With PBE, we obtain for the ZnYAsO(1 0 0) surface [P4/nmm, tetragonal] (5.9 Å thick film) a specific surface energy of 0.95 J m⁻².